First-principles data

Compound, Case, Functional, Remark, Result
transition state of sulfur in-diffusion at the Al–Ru-terminated RuAl(110) surface, "S coverage 1.3 atoms/nm², between the most stable subsurface sites at depths of up to 2.15 Å and 2.15–4.3 Å", rev-vdW-DF2, the saddle leads to a state with a displaced host atom, frozen-host vibration frequency of the sulfur atom for the softer of its two modes transverse to the path 397 cm⁻¹; higher frequency of the two S modes orthogonal to the reaction coordinate in a rigid host 451 cm⁻¹
atomic S on ferromagnetic Co(0001) facets, "S at its most stable site, 2.1 atoms/nm²", rev-vdW-DF2, -, lowest of the three vibrational frequencies of S (host atoms fixed) 188 cm⁻¹; middle of the three vibrational frequencies of S (host atoms fixed) 191 cm⁻¹; largest of the three sulfur vibration frequencies in the rigid-lattice approximation 335 cm⁻¹